Computed values

Calculations on H diffusion in the Ir bulk with RPBE+D4 (remark: the same calculation in r2SCAN missed its lab check) yield an overall diffusion activation energy (migration plus any defect formation) of 0.45 eV.
With RPBE, we obtain for V diffusion in bulk hcp Ru (remark: the same calculation in r2SCAN missed its lab check) an overall diffusion activation energy (migration plus any defect formation) of 4.64 eV.